DFT results

formula & space group & method & ΔH$_{f}$ [eV/atom] \\
\hline
In2GaAsBi2 & Imm2 & LDA & 0.0 \\